Calculated properties

- Nb3N2 [R-3c], neutral N vacancy, 40-atom cell: r2SCAN meta-GGA average outward movement of the atoms coordinating the defect site -0.006 Å, largest displacement of a host atom 0.101 Å